Calculated properties

r2SCAN with semicore states predicts that a Zn atom (bonded to 4 O at 1.92 to 2.24 Å) in amorphous Ga-Zn-O with Ga:Zn = 5:1 (pristine, quenched model 4) (remark: such values missed their lab check; a learned potential made the glass; the sign means little, as η is near 1) has a ⁶⁷Zn C_Q of -21.7 MHz.
r2SCAN with semicore states gives a Zn atom (bonded to 4 O at 1.90 to 2.13 Å) in amorphous In-Zn-O with In:Zn = 1:3 (pristine, quenched model 5) (remark: such values missed their lab check; a learned potential made the glass) a ⁶⁷Zn C_Q of 25.6 MHz.
LAK on r2SCAN geometries gives a Zn atom (bonded to 4 O; 3.65 Å from the defect) at interstitial H (charge -1; as H on metal; nearest metals Zn at 1.7 Å, Ga at 1.8 Å, In at 2.6 Å, Ga at 3.0 Å and Zn at 3.0 Å) in amorphous In-Ga-Zn oxide (In:Ga:Zn = 2:1:3) (remark: such values missed their lab check; a learned potential made the glass; usually not the lowest form at this charge) a ⁶⁷Zn C_Q of 12.6 MHz.
HSE06 on r2SCAN geometries predicts that a Zn atom (bonded to 3 O and 1 H; to 4 O without the defect; 1.66 Å from the defect) at an O vacancy with one H 2.2 Å away (charge -1; as H on metal; the missing O was bonded to 2 In and 1 Zn; the metals nearest to the vacant site are Zn at 1.7 Å, In at 1.7 Å, In at 1.9 Å, Zn at 3.1 Å and Zn at 3.5 Å) in amorphous In-Zn-O with In:Zn = 1:1 (remark: such values missed their lab check; a learned potential made the glass; it may ionize in a larger cell; metals trap two of the electrons, and in HSE06 such forms are almost never as stable as charge +1) has a ⁶⁷Zn C_Q of 29.6 MHz.
r2SCAN with semicore states predicts that a Zn atom (bonded to 4 O at 1.92 to 2.00 Å) in amorphous Ga-Zn-O with Ga:Zn = 1:5 (pristine, quenched model 5) (remark: such values missed their lab check; a learned potential made the glass) has a ⁶⁷Zn C_Q of -12.7 MHz.
HSE06 on r2SCAN geometries gives a Zn atom (bonded to 4 O; 2.98 Å from the defect) at an O vacancy (charge +2; the missing O was bonded to 1 In and 3 Zn; nearest metals Zn at 1.9 Å, Zn at 2.3 Å, In at 2.3 Å, Zn at 2.6 Å and Zn at 2.9 Å) in amorphous In-Zn-O with In:Zn = 1:2 (remark: such values missed their lab check; a learned potential made the glass) a ⁶⁷Zn C_Q of -18.6 MHz.
r2SCAN with semicore states gives a Zn atom (bonded to 5 O at 1.97 to 2.16 Å) in amorphous mixed oxide of indium, gallium and zinc in the atomic proportions 3:2:1 (pristine, quenched model 6) (remark: such values missed their lab check; a learned potential made the glass; the sign means little, as η is near 1) a ⁶⁷Zn C_Q of 18.1 MHz.
r2SCAN with semicore states predicts that a Zn atom (bonded to 4 O at 1.83 to 2.49 Å) in amorphous Ga-Zn-O with Ga:Zn = 2:1 (pristine, quenched model 7) (remark: such values missed their lab check; a learned potential made the glass) has a ⁶⁷Zn C_Q of 49.8 MHz.